{"compound": "C5 Ge2 Si7", "space_group": "Imm2", "method": "r2SCAN meta-GGA", "density of states within about 0.4 eV of the Fermi level [states/eV per atom]": 0.104}
{"compound": "Cr1 Ta3 W4", "space_group": "P4/mmm", "method": "SOGGA", "remark": "doubtful: it includes the strain energy of another functional's geometry", "energy of formation [eV per atom]": -0.03}
{"compound": "Co4 Ir1 Pt1", "space_group": "C2", "method": "r2SCAN meta-GGA", "calculated band gap [eV]": 0.00}
{"compound": "chromium gallium carbide MAX phase", "system": "substitutional As on the Ga site, 1 in 8", "method": "DFT (PBEsol)", "lattice constant a [Å]": 2.856, "lattice constant c [Å]": 12.22, "mean distance from the doped site to its 12 nearest neighbours [Å]": 2.706, "change in volume per atom [%]": 0.439}
{"compound": "magnesium metatitanate (001)", "space_group": "P-1", "system": "10.1 Å film", "method": "sX-LDA", "calculated smallest direct gap [eV]": 5.181, "experimental value": "bulk MgTiO3 (geikielite, R-3): band gap 3.7 eV"}
{"compound": "Y3Pt2Si3", "space_group": "Cmcm", "method": "r2SCAN meta-GGA", "lattice constant a [Å]": 4.267, "lattice constant b [Å]": 10.33, "lattice constant c [Å]": 14.21}
{"compound": "ordered Cd0.5Hg0.5Te", "space_group": "P3m1", "system": "substitutional Al on the Cd site (site 3 of 3), 1 in 9", "method": "vdW-DF2", "calculated gap between filled and empty levels [eV]": 0.000}
{"compound": "Co4 Ni3 Ru1 (110)", "space_group": "Pmm2", "system": "4.1 Å film", "method": "PBEsol+DMFT", "largest lasting moment of a d shell in the paramagnet [μB]": 1.278, "largest instantaneous moment of a d shell [μB]": 1.761, "mass enhancement of the quasiparticles": 2.615}